DFT results

zinc-blende ZnSe, F interstitial by HSE06 (remark: a lower state may be missing; this method missed its lab check) => maximum stable charge state 1 e, lowest value of q among the stable charge states -1 e
two-atom system of uncharged He and Li in free space, lowest-energy electronic solution found, interaction potential in units of the bare nucleus–nucleus Coulomb energy by scalar-relativistic r2SCAN (remark: not checked against measurements) => screening function χ at an internuclear separation of 1.2 Å 0.0204, screening function χ at an internuclear separation of 1.3 Å 0.0152, screening function χ at an internuclear separation of 1.4 Å 0.0117, screening function χ at an internuclear separation of 1.5 Å 0.00952, screening function χ at an internuclear separation of 1.6 Å 0.00808, screening function χ at an internuclear separation of 1.8 Å 0.00651